Formula; Space group; Functional; Remark; Formation enthalpy [eV/atom]
TaHfWC3; I4mm; MS2; doubtful: it includes the strain energy of another functional's geometry; -0.42
Ba3Al3Si2GeH3; No. 146; GGA-PBE; -; -0.48
SrIn2; No. 194; LDA; -; -0.57
CdPbSnSe3; No. 156; LDA; doubtful: it includes the strain energy of another functional's geometry; -0.46
Zn4Te3Se; No. 215; vdW-DF-cx; -; -0.37
Nb2HfCN2; No. 139; GGA-PBEsol; -; -1.16
Ca3Al2Si2; No. 71; r²SCAN; -; -0.49
NbWCN; No. 156; AM05; -; -0.57